DFT (PBEsol) run on Pd adatom on W(211) finished: distance to the closest W atom at the energetically most favorable site = 2.57 Å, perpendicular height over the clean surface's highest atom, in the most favorable site = 1.25 Å, Bader charge in the most favourable adsorption site = -0.56 e, absolute Hirshfeld spin moment of the adatom at its most stable site = 0.00 Bohr magnetons